DFT results

B3LYP-D4/C-PCM with no outer waters run on [MoO2(C6H5O)(OH)(H2O)2] in aqueous solution, distorted octahedral, singlet, ligand bound by 1 phenolic O; ligand, in any protonation state: phenolate finished: bond length from Mo to the ligand's phenolic O = 1.933 Å, bond length from Mo to oxo = 1.709 Å, bond length from Mo to hydroxide = 1.931 Å, shortest bond length from Mo to water = 2.373 Å, longest bond length from Mo to water = 2.383 Å